Simulation summary

Task: estimate the r²SCAN result for V12GeAs3 in Fm-3.
Answer: ΔEf -0.49 eV per atom